DFT-PBEsol gives goethite (FeHO2) (space group Pnma) (magnetic ordering: ferromagnetic) a net magnetic moment of 1.09 μB/atom.